When In₂PdO₄ (space group Immm) is calculated with HSE06, the theoretical direct gap Eg^dir is 2.14 eV and the theoretical band-gap energy (incl. SOC) is 1.11 eV. We ran HSE06 on Ac₂Si₂S₇ (space group P2₁/c) and found that its theoretical direct gap Eg^dir is 3.67 eV and its theoretical band-gap energy (incl. SOC) is 3.64 eV. We ran r2SCAN on MgPbO₃ (space group R3̄) and found that its theoretical direct gap Eg^dir is 1.76 eV. We ran HSE06 on PaAlBa₂O₆ (space group Fm3̄m) and found that its theoretical direct gap Eg^dir is 5.16 eV. When IrLa₅As₄ (space group I4/m) is calculated with r2SCAN+rVV10, the theoretical direct gap Eg^dir is 0.82 eV. When ThBaS₄ (space group P2₁) is calculated with HSE06, the theoretical direct gap Eg^dir is 2.38 eV and the theoretical band-gap energy (incl. SOC) is 1.73 eV. We ran HSE06 on Tm₂Te₂Se (space group R3̄m) (remark: 4f levels left out) and found that its theoretical direct gap Eg^dir is 2.18 eV and its theoretical band-gap energy (incl. SOC) is 1.21 eV. We ran HSE06 on V₂Tl₃RbO₇ (space group P3m1) and found that its theoretical direct gap Eg^dir is 3.31 eV and its theoretical band-gap energy (incl. SOC) is 3.06 eV. When Os4SeS7 (space group R3) is calculated with HSE06, the theoretical direct gap Eg^dir is 0.94 eV and the theoretical band-gap energy (incl. SOC) is 0.54 eV. When Zn₁₁Cd₁₁LiBO₂₄ (space group P1) is calculated with B3LYP, the theoretical direct gap Eg^dir is 2.08 eV, the D_calc is 5.90 g cm⁻³ and the energy relative to competing phases is 83 meV atom⁻¹. We ran HSE06 on Tm₇P₃S₆ (space group P3̄1m) (remark: 4f levels left out) and found that its theoretical direct gap Eg^dir is 2.12 eV. When Cs₂W₂O₇ (cesium ditungstate) (space group P2₁/c) is calculated with HSE06, the theoretical direct gap Eg^dir is 4.51 eV.